According to r2SCAN+SOC, the point defect N$_\text{i}^{0}$ in Zr$_{6}$CN (P-31c) (32-atom simulation cell) has a mean density of states in a window of roughly ±0.4 eV centred on E$_{F}$ of 0.800 states/eV per atom.